Crystal; Space group; System; Functional; Remark; Result
Ce-doped monoclinic Hf₀.₅Zr₀.₅O₂ (P21/c) with 3.12% of cation sites substituted; -; relaxed lattice parameters and positions (zero stress), one Zr₁₆Hf₁₅CeO₆₄ SQS, no configurational averaging; r²SCAN; not checked against measurements; energy relative to the polar Pca21 phase -48.5 meV per formula unit
O-site Cl dopant in a-InGaZnO₄; -; O site with Ga–O = 1.82 Å, Zn–O = 2.01 Å and In–O = 2.11 Å before defect formation; HSE06 (relaxed in HSE06); "a learned potential made the glass; not checked against measurements; one site in one model"; "reaction energy of filling the O vacancy (negative if favourable) (from ½Cl2, charge 0 when empty and +1 when filled, Fermi level at the conduction band minimum) -1.54 eV; reaction energy of filling the O vacancy (negative if favourable) (from ½Cl2, charge +2 when empty and +1 when filled, Fermi level at the conduction band minimum) -2.07 eV"
an extra Mo atom in amorphous Ta2O5; -; charge +6, mean over cells' lowest sites; r²SCAN; "this method missed its lab check; a learned potential made the glass"; distance from Mo to its nearest atom 1.74 Å
4H-SiC; P63mc; Cr on Si's site, 4H polytype, charge -1, spin 3/2, on the quasi-cubic site of Si, about Cs symmetry, nucleus: Si with 4 C at 1.86 to 1.91 Å, 3.13 Å from the atom with the most spin; PBEsol on HSE06 geometries; -; net spin on the atom (in its Voronoi cell) 0.028 electrons
anatase (TiO₂); -; Fe-for-Ti substitution (Fe_{Ti}), ground-state structure at each charge state q; DD-r2SCAN; not checked against measurements; "transition level above valence band (0/-1) 1.26 eV; pressure coefficient of the transition level's height above the valence band (0/-1) 19 meV/GPa; pressure coefficient of the transition level's depth below the conduction band (0/-1) -20 meV/GPa"
intermediate in the aqueous cleavage of the Si-N bond of Si(OH)3-NH2 (a cluster model of silicon nitride) by HF with H3O⁺; -; "3 further explicit waters, etchant at 1 mol/L, its parts already together, associative path; at this point: adduct"; ωB97M-V/SMD//B3LYP-D4; -; "Si-N Wiberg bond order (bond to the leaving group) 0.44; intrinsic atomic orbital charge on the central Si 1.91 e; intrinsic atomic orbital charge on the leaving N -0.77 e; Si-F Wiberg bond order (new bond) 0.49"
bare amorphous HfO2; -; etch step CH3Cl(g) → CH3 (on 1 O) + Cl (on 1 Hf) (CH3Cl breaking its C-Cl bond), 1.19 nm² cell; HSE06-D3(BJ)//r2SCAN+rVV10; "not checked against measurements; one patch of a glass that a learned potential made"; "adsorption energy before reaction (negative if bound) -1.07 eV; reaction energy (from the separated reactants to the product) -1.86 eV"
gaseous GaBr2⁺; -; singlet, cation of: gallium dibromide; ωB97X-D3(BJ); -; zero-point energy 0.058 eV
film of ZrO₂ on SiO₂-covered Si(001); -; "O atom (bonded to 4 Zr at 2.12 to 2.35 Å; 4.0 Å into the amorphous ZrO2 from the SiO2/ZrO2 interface nearest the channel's upper face) in a stack"; HSE; one small model of the interface; intrinsic-atomic-orbital (IAO) charge of O (ground state) -0.81 e
thermal ALD of Mo on Mo(111) from MoOCl4, then NH3; -; doses: 10 Pa for 2 s then 100 Pa for 10 s, with 5 s purges; a mean-field microkinetic model on r2SCAN+rVV10//rev-vdW-DF2 (worse than guessing on published processes); "this model missed its lab check; saturation is unsure, as dense layers rebuild the surface; etching; that may be false, as this functional puts deposition too far uphill"; "net Mo growth per cycle (300 °C) -1.0 atoms/nm²; net Mo growth per cycle (400 °C) -1.5 atoms/nm²"
Se divacancy (both sites in one atomic plane) in a puckered GeSe monolayer in vacuum; -; -; rev-vdW-DF2; "the same atoms are lower as another defect; not checked against measurements"; binding energy (positive if they attract) (between neutral defects) 0.62 eV
Cl-loss channel forming HfCl₃(NH₃)⁻ in DEA to gaseous HfCl₄(NH₃); -; -; PBE0-D3(BJ)//ωB97X-D3(BJ); not checked against measurements; thermochemical threshold energy at 0 K 4.29 eV
planar-constrained hexagonal h-AlN with 8.33% of the cations replaced by Y; -; relaxed lattice parameters and positions (zero stress), one Al₄₄Y₄N₄₈ SQS, no configurational averaging; r2SCAN+rVV10; not checked against measurements; "lattice constant a 3.349 Å; lattice constant c 4.240 Å"
intermediate in the aqueous cleavage of the Si-C bond of Si(OH)3-CH2SiH3 (a cluster model of SiC or SiCO) by F⁻; -; "3 further explicit waters, etchant at 1 mol/L, associative path; at this point: adduct"; ωB97M-V/SMD//B3LYP-D4; -; "Si-C Wiberg bond order (bond to the leaving group) 0.72; intrinsic atomic orbital charge on the central Si 1.82 e; intrinsic atomic orbital charge on the leaving C -1.12 e; Si-F Wiberg bond order (new bond) 0.44"
the gas-phase dissociative electron attachment e⁻ + CCl3O → COCl2 + Cl⁻; -; parent molecule: trichloromethoxy radical; r2SCAN-D4//ωB97X-D3(BJ); not checked against measurements; thermochemical threshold energy at 0 K -4.04 eV
a free-standing (111) film of 5 cation layers cut from monoclinic (P21/c) Hf0.5Zr0.5O2; -; Hf and Zr in alternate planes, with 2 × (O replaced by NH) on each face per 49 Å² cell; r2SCAN+rVV10; "not checked against measurements; sensitive to the arrangement of H"; "magnitude of the difference between its faces' vacuum levels 0.02 eV; change in ionisation energy from the bare film (from the bulk band edge, mean of both faces) -0.97 eV"
gas-phase dissociative electron attachment e⁻ + nPrNH2 → CH3CH2CH2NH + H⁻; -; parent molecule: propylamine; CCSD(T)//ωB97X-D3(BJ); not checked against measurements; thermochemical threshold energy at 0 K 3.48 eV
a-SiO₂ with an OH site density of 4.1 sites/nm²; -; "bis(tert-butylimido)bis(dimethylamido)molybdenum adsorbed on a full inhibitor layer of trimethoxy(propyl)silane (bound by Si(nPr)(OMe)3 + H* → SiC5H13O2* + CH4O; 2.8 per nm²), A = 1.45 nm², P = 10 Pa"; transition-state theory on r2SCAN+rVV10; "not checked against measurements; one patch of a glass that a learned potential made; the slab has a lower form; with estimated vibrations"; log10 of the equilibrium fractional coverage by the intact molecule, ignoring reactions (250 °C) -8.8
gaseous C5Me5⁺; -; triplet, cation of: pentamethylcyclopentadienyl radical; PBE0-D3(BJ)//ωB97X-D3(BJ); the singlet is spin-contaminated, so the true gap is probably about twice this; electronic energy of the singlet relative to the triplet 0.16 eV
the gas-phase reaction AlH2(NEt2) → AlH3 + EtN=CHMe; -; -; CCSD(T)//PBE0-D3(BJ); "not checked against measurements; the saddle lies below the separated products"; activation enthalpy at 298 K (one step) 142.2 kJ/mol
SiO₂ glass with six Si atoms per OH group (represented by Si₃₆O₇₅H₆); -; one H2O molecule; rev-vdW-DF2 on r2SCAN+rVV10 geometries; "not checked against measurements; the glass is a bond-switching model"; solution energy at the lowest site (from the free gas, negative if bound, median over 5 cells) -0.67 eV
Ir; Fm-3m; substitutional Ag on the Ir site at the (111) intrinsic stacking fault; PBEsol on r2SCAN geometries; not checked against measurements; segregation energy (on the site nearest the fault plane, negative if bound) -0.239 eV
AlI on the γ-TiAl(110) surface terminated by Al; -; -; RPBE//rev-vdW-DF2; the same calculation in rev-vdW-DF2 missed its lab check; "adsorption energy (negative if bound) -2.11 eV; formation energy (against Al(s), HI(g) and H2(g)) -1.70 eV"
a free-standing (010) film of 3 cation layers cut from polar orthorhombic (Pca21) ZrO2; -; polar axis c, bare; r2SCAN+rVV10; "not checked against measurements; it may have no barrier to the lower form; only metastable"; "effective coordination number in cation layer 1 (counted from the face with the higher vacuum level) 4.4; effective coordination number in cation layer 2 (counted from the face with the higher vacuum level) 6.6; effective coordination number in cation layer 3 (counted from the face with the higher vacuum level) 5.2"